First-principles data

compound & system & functional & remark & ΔE$_{FS}$, interstitial solute from bulk Ru to the cleaved surface, solute not relocated after cleavage (negative if bound) [eV] \\
\hline
N-doped (11$\bar{2}$2)[1$\bar{1}$00] symmetric tilt GB in hcp Ru & one solute atom per 0.95 nm² & r2SCAN meta-GGA & not checked against measurements; the host has moments that may be an artifact & -2.79 \\